Simulation summary

Compound, Space group, Case, Functional, Remark, Result
Ru₃HgSiGe, "I4/mmm, tetragonal", -, DFT-LDA, doubtful: it includes the strain energy of another functional's geometry, ΔH_f -0.18 eV per atom
Zr₃Ge₃Ta₂C₂, "Fmmm, orthorhombic", -, GGA-PBEsol, doubtful: the cell and its end members may not have kept one structure, mixing energy relative to Zr₃TaC and Ge₃TaC in the Pm3̄m structure -107.0 meV per atom
Ba₂CdGa₂O₆, "C2/m, monoclinic", -, MACE-MPA-0 (machine-learned potential), without LO-TO splitting, highest Γ-point phonon frequency 664 1/cm
PbGeTe₄, "I422, tetragonal", under biaxial strain of +1% in the (001) plane, DFT-LDA, without LO-TO splitting, highest Γ-point phonon frequency 162 1/cm